DFT results

## self-trapped holes (a peroxide at charge +2) in amorphous Ga-Zn oxide (Ga:Zn = 2:1), on atoms within a few Å of an O site at the top of the valence band, originally bonded to Zn at 1.81 Å, Zn at 1.84 Å, Zn at 1.91 Å, Fermi level at the conduction band minimum, against the perfect film
DD-PBE0 results
remark: a learned potential made the glass; not checked against measurements, and a related check on crystals missed; one site in one model
charged-state formation energy (q = +2): 5.62 eV

## In-Zn-O in the amorphous phase (In:Zn at. ratio 1:3), Zn atom (bonded to 4 O; to 5 O without the defect; 3.48 Å from the defect) at an O vacancy (charge +2; the missing O was bonded to 2 In and 2 Zn; nearest metals In at 1.6 Å, Zn at 2.8 Å, In at 2.8 Å, Zn at 3.2 Å and Zn at 3.2 Å)
r2SCAN results
remark: such values missed their lab check; a learned potential made the glass; includes a lasting rearrangement of the glass
⁶⁷Zn NMR quadrupolar coupling parameter C_Q: -14.7 MHz
electric-field-gradient (EFG) asymmetry η: 0.53

## bare CoSi2(111), ending in a Si-Co-Si trilayer, N atom (bonded to 2 H, and to Si and Co of the surface) of intact adsorbed NH2, coverage 0.91 per nm²
r2SCAN+rVV10 results
bond distance R(N–H): 1.01 angstrom
nitrogen–silicon bond distance to the surface: 1.77 angstrom
nitrogen–cobalt bond distance to the surface: 2.06 angstrom
z coordinate relative to the highest non-hydrogen atom of the slab without adsorbate: 1.3 angstrom

## low-density amorphous structure of InGaZnO$_4$ at 5.24 grams per cubic centimetre, Zn atom (bonded to 3 O; to 4 O without the defect; 2.60 Å from the defect) at an O vacancy holding one H (charge +1; as H on metal; the missing O was bonded to 2 Ga and 2 Zn; nearest metals Ga at 1.8 Å, Ga at 1.9 Å, Zn at 2.6 Å, Zn at 3.3 Å and Zn at 3.6 Å)
HSE06 on r2SCAN geometries results
remark: such values missed their lab check; a learned potential made the glass
⁶⁷Zn NMR quadrupolar coupling parameter C_Q: 56.0 MHz

## gaseous ReF2, name: rhenium difluoride
CCSD(T)//ωB97X-D3(BJ) results
remark: not checked against measurements
vertical ionization energy: 9.91 eV
adiabatic ionisation potential (AIP): 9.26 eV
vertical electron affinity EA_v: 1.89 eV
electron affinity (adiabatic): 1.92 eV
vertical detachment energy of the anion: 2.00 eV

## zinc-blende GaP (F-43m), interstitial Cl, with the pure elements as reservoirs
rev-vdW-DF2 with HSE06 band edges results
remark: a lower state may be missing; not checked against measurements
defect formation enthalpy with the Fermi energy at midgap: 2.11 eV
equilibrium charge state for a mid-gap Fermi level: 1 e

## Si(111), with one H on each top Si atom, etch step (*Si)3SiH + HCl(g) → (*Si)3SiCl + H2(g) (HCl replacing H), 1.15 nm² cell
ωB97M-V//r2SCAN+rVV10 with a CCSD(T) cluster correction results
remark: not checked against measurements
binding energy of the reactant on the surface before reaction (negative if bound): -0.12 eV
reaction energy from the separated reactants to the separated products: -0.81 eV
reaction energy with products still adsorbed, relative to the separated reactants: -0.86 eV
desorption energy (E$_{des}$) of the gas-phase product: 0.04 eV

## OH-terminated amorphous HfO$_2$ (6.7 OH nm⁻²), reaction O-H* + MoCl5 → O-MoCl4* + HCl at a full inhibitor layer of ethanol (bound by EtOH + OH* → C2H5O* + H2O; 5.9 per nm²), less one molecule per cell,, cell footprint 1.19 nm², gas pressure set to 10 Pa
transition-state theory on HSE06-D3(BJ)//r2SCAN+rVV10 results
remark: not checked against measurements; from a constrained structure, not a true saddle; its electronic state is in doubt; one patch of a glass that a learned potential made; the separated products may be too high; with estimated vibrations
log10 of the net rate per site in s⁻¹ at 250 °C, ignoring competing reactions: 2.7
log10 of the net rate per site in s⁻¹ at 400 °C, ignoring competing reactions: 2.0
log10 of the net rate per site in s⁻¹ at 550 °C, ignoring competing reactions: 1.3

## polar orthorhombic (Pca21) HfO$_2$ with Sr on 3.12% of the cation sites and compensating vacancies on 1.56% of the O sites, uniform cation-plane-crossing switching path through Pbcm (oxygen crosses), (111) film, ε$_{biax}$ = -1%, one quasirandom Hf$_{31}$SrO$_{63}$ cell
r2SCAN results
remark: the same calculation in r2SCAN+rVV10 missed its lab check; real films switch at far lower fields
intrinsic coercive field from the maximum slope of the switching path, forward: 19.4 MV/cm
homogeneous-switching coercive field from the path's steepest slope, backward: 20.3 MV/cm

## CH$_3$C(CH)CHC(CH$_2$)CH$_2$* → CH$_3$C(C)CHC(CH$_2$)CH$_2$* + H* on Ru(10$\bar{1}$5)
r2SCAN+rVV10//rev-vdW-DF2 results
remark: not checked against measurements
ΔE$_{rxn}$ (species adsorbed separately): -0.80 eV

## O-covered Mo(110) (0.50 ML, threefold sites, 2×1), O atom (in O4Ru; bonded to Ru, and to 3 Mo of the surface; one of 2 alike) of reacted RuO4 (split into O3Ru (on Mo) and O (on Mo)), adsorption density 0.89 nm⁻²
RPBE ΔSCF on r2SCAN+rVV10 geometries results
remark: its lab check passed, but had no case like this; other products may be lower
binding energy of the O 1s photoemission line (zero at the Fermi level, calibrated using one measured line): 530.24 eV

## Ir$_2$Al$_9$ (No. 14), r²SCAN geometry, a < b < c setting
r2SCAN + Boltzmann transport with a constant mean free path results
remark: this method missed its lab check
295 K Hall concentration (unsigned, from the mean Hall coefficient): 2.48 ×10²² cm⁻³
Hall mobility at 295 K normalized to a 1 nm mean free path: 0.847 cm²/Vs

## reaction TaCp(CO)4(g) + 3 Al(C2H5)3(g) → Al3Ta(s) + CpH(g) + 9 C2H4(g) + 4 CO(g) + 4 H2(g)
ωB97M(2) with measured sublimation enthalpies and rev-vdW-DF2's formation energy of the solid results
remark: the same calculation in ωB97M-V missed its lab check
heat of reaction at 298 K (ΔH): 9.28 eV

## bare α-Al2O3(0001), C atom (bonded to 2 H, C and Ga; one of 2 alike) of intact adsorbed GaEt3, coverage 0.73 per nm²
PBEsol ΔSCF on r2SCAN+rVV10 geometries results
remark: not checked against measurements; at best metastable, as a reacted form is lower
core-level C 1s binding-energy shift (relative to C bonded to 2 H, C and Ga in gaseous GaEt3): -0.30 eV

## unsupported (001) nanosheet comprising 6 cationic layers of orthorhombic Pca21-ZrO$_2$, polar axis: c, biaxial strain: -1.5%, adsorbates per 26 Å² cell: 1 OH⁻ (positive face) + 1 H⁺ (negative face)
r2SCAN+rVV10 results
remark: not checked against measurements
in-plane stress along the 4.99 Å cell edge in the bulk crystal at the same strain (tensile positive): -7.12 GPa
normal stress in the film plane at 90° to the 4.99 Å cell edge for bulk material under identical strain (compression negative): -7.45 GPa
bulk shear stress magnitude τ at the same strain (in-plane, along the 4.99 Å cell edge): 0.03 GPa
surface stress f along the 4.99 Å cell axis (f > 0 for tension): 2.72 N/m
diagonal component of the surface stress tensor perpendicular to the 4.99 Å lattice vector (tension taken as positive): 0.10 N/m
absolute shear surface stress along the 4.99 Å lattice vector: 2.48 N/m

## parallel GaS bilayer at 50% of the interlayer displacement from AbbA BccB to AbbA CaaC stacking, registry given bottom first, anions in caps, symmetric dual-gate FET doping, electronic T = 300 K, frozen ions
LDA results
remark: not checked against measurements
electronic free energy relative to AbbA BccB stacking with 3×10¹³ electrons per cm²: 13.37 meV per unit cell

## amorphous SiO2 with 4.1 OH per nm², reaction O-H* + O-SiH3* → (O)2SiH2* + H2 (later ligand exchange; following O-H* + SiH3(NiPr2) → O-SiH3* + HNiPr2; the grafted Si is bonded to one O of the surface), 1.45 nm² cell
r2SCAN+rVV10 results
remark: one patch of a glass that a learned potential made
d(H–H) at the TS (bond formed): 1.11 angstrom
d(Si–O) at the TS (bond formed): 1.82 angstrom
d(H–O) at the TS (bond formed): 1.26 angstrom
TS bond length of the shorter of the two O–H bonds that are cleaved: 1.11 angstrom
transition-state interatomic distance of the O–H bond broken in the reaction, larger of two values: 1.16 angstrom
transition-state interatomic distance of the Si–H bond broken in the reaction: 1.66 angstrom

## the gas-phase dissociation SiH3(hfac) → SiH3 + hfac, hfac: hexafluoroacetylacetonato
ωB97M-V//ωB97X-D3(BJ) results
remark: not checked against measurements
BDE at 0 K: 4.18 eV

## a-In–Ga–Zn–O with cation ratio In:Ga:Zn = 2:1:1, O atom (bonded to 2 In, 1 Ga and 1 Zn; to 2 In and 1 Ga without the defect; 3.88 Å from the defect) at an O vacancy (charge 0; the missing O was bonded to 1 In, 1 Ga and 1 Zn; nearest metals Ga at 1.5 Å, In at 1.7 Å, Zn at 2.0 Å, Ga at 3.1 Å and Zn at 3.5 Å)
HSE06 on r2SCAN geometries results
remark: such values missed their lab check; a learned potential made the glass
¹⁷O QCC (C_Q): 4.10 MHz

## gas-phase elimination of atomic chlorine from MoCl$_2$(OH)⁺ yielding MoCl(OH)⁺
ωB97M-V//ωB97X-D3(BJ) results
remark: not checked against measurements
energy change on dissociation at 0 K: 3.54 eV

## Al (No. 225), Pt replacing Al at the coherent twin interface with (111) twin plane, relative to the bulk site
RPBE on rescaled r2SCAN geometries (VASP) results
remark: not checked against measurements
E$_{seg}$ (hexagonal stacking, 0.0 Å from the fault midplane): 0.001 eV
segregation energy in a cubic-stacked layer 2.3 Å from the fault centre: 0.102 eV
segregation energy in a cubic-stacked layer 4.6 Å from the fault centre: -0.028 eV

## gas-phase dissociative electron attachment e⁻ + InMe2Et → InMeEt⁻ + CH3
ωB97M-V//ωB97X-D3(BJ) results
remark: not checked against measurements
thermochemical threshold at 0 K: 1.47 eV

## amorphous Si$_3$N$_4$ surface with 4.3 NH$_2$ nm⁻² and 4.3 NH nm⁻², reaction Ru(tmm)(CO)3 → Ru(tmm)(CO)2* + CO (Ru(tmm)(CO)3 = tricarbonyl(trimethylenemethane)ruthenium) at a full inhibitor layer of acetic acid (bound by AcOH + NH2* → C2H3O2* + NH3; 4.3 per nm²), lateral cell area: 1.16 nm²
optB88-vdW//r2SCAN+rVV10 results
remark: not checked against measurements; its edge-sharing tetrahedra may be unusually reactive; one patch of a glass that a learned potential made; the slab has a lower form
reaction energy from the separated reactants to the separated products: 1.24 eV

## reaction Sc(Cp)* + H* → Sc* + CpH* on Sc/Si-terminated ScSi(010) (axes c < a < b)
harmonic transition-state theory on r2SCAN+rVV10//rev-vdW-DF2 results
remark: the same calculation in rev-vdW-DF2 missed its lab check on barriers; the program warned about an electronic state; the saddle is only one stage's, and another may be higher; DFT didn't follow the whole path
log10 of the forward reaction rate per site in s⁻¹ at unit coverages and 200 °C: -12.4
log10 of the forward reaction rate per site in s⁻¹ at unit coverages and 300 °C: -8.0
log10 of the forward reaction rate per site in s⁻¹ at unit coverages and 400 °C: -4.9
log₁₀(k_−1/s⁻¹), reverse step, per site with θ = 1 for each reacting adsorbate, T = 300 °C: 10.5

## H–Ge(100)(2×1) with one Ge–H bond per dimer atom, band of the rock of CH3 bonded to N (mixed with the antisymmetric N-C stretch of CH3 bonded to N; the 3rd highest in wavenumber of 3 such; one mode per cell) at the reacting site after the step Ge-H* + SiMe3(NMe2) → Ge-NMe2* + SiHMe3, lateral cell size 1.3 nm²
r2SCAN+rVV10 results
remark: the product may have lower forms
harmonic frequency ω: 1068 1/cm
harmonic wavenumber with deuterium substituted for hydrogen: 829 1/cm

## WSi$_2$ (No. 139), Mo incorporated on the W sublattice, chemical potentials bounded by the elemental phases or spontaneous vacancy formation, competing compounds not considered
PBEsol on r2SCAN geometries results
remark: not checked against measurements; may not be converged with the cell's size
dissolution energy of Mo from bulk Mo (W-rich): -0.48 eV
dissolution energy of Mo from bulk Mo (Si-rich): -1.81 eV

## MgAl2O4 spinel (Fd-3m), Li on Mg's site
r2SCAN results
no. of unpaired e⁻ (charge 0): 1
no. of unpaired e⁻ (charge -1): 0.0

## surface reaction AlClI$_3$* → AlClI$_2$* + I* on the Al-terminated γ-TiAl(110) surface
harmonic transition-state theory on rev-vdW-DF2 results
remark: this method missed its lab check on barriers; only an estimate, as no saddle converged
log₁₀(k_−1/s⁻¹), reverse step, per site with θ = 1 for each reacting adsorbate, T = 300 °C: 6.6

## NiAl (No. 221), 1/2[1$\bar{1}$1](110) slip, ε$_{zz}$ = −3% (z ∥ plane normal), enthalpy at the corresponding fixed σ$_{zz}$
LDA on r2SCAN geometries results
remark: not checked against measurements
γ$_{us}$ (normal relaxation only): 1107 mJ/m²
generalised stacking fault energy at complete slip, with relaxation restricted to the normal direction: 970 mJ/m²

## L12 Al$_3$Sc, Nb incorporated on the Sc sublattice
PBEsol results
remark: not checked against measurements
elastic dipole P, with P$_{ij}$ = P δ$_{ij}$ (positive for expansion of the host): -3.7 eV

## regular network O atom close to the interface of amorphous HfO$_2$ on amorphous In$_3$GaZn$_2$O$_8$, 2.5 Å into the amorphous In3GaZn2O8 from interface 1, total charge +1, reaction: O-H → H on another O, sought towards the channel's middle
HSE06 results
remark: one path at one site in one model; not checked against measurements
forward barrier height: 0.28 eV
barrier height for the reverse reaction: 0.84 eV
energy of the final state relative to the initial state: -0.56 eV

## SiH$_3$SiH$_2$* → SiH$_3$* + SiH$_2$* on Si-terminated tetragonal MoSi$_2$(112)
harmonic transition-state theory on optB88-vdW//rev-vdW-DF2 results
remark: the same calculation in rev-vdW-DF2 missed its lab check on barriers
log10(k$_1$/s⁻¹), forward step, T = 200 °C: 5.6
log10(k$_1$/s⁻¹), forward step, T = 300 °C: 6.8
log10(k$_1$/s⁻¹), forward step, T = 400 °C: 7.7
log₁₀(k_−1/s⁻¹), reverse step, per site with θ = 1 for each reacting adsorbate, T = 300 °C: 3.3